Calculated properties

At the r²SCAN level, an In atom (bonded to 5 O; 2.78 Å from the defect) at interstitial H (charge +1; as a hydroxyl; nearest metals Ga at 2.4 Å, Ga at 2.6 Å, In at 2.7 Å, In at 2.8 Å and In at 2.8 Å) in amorphous InGaZnO4 (remark: such values missed their lab check, which had only other elements; a learned potential made the glass) shows a ¹¹⁵In nuclear quadrupole coupling constant (C_Q) of 265 MHz and an EFG asymmetry parameter η of 0.21.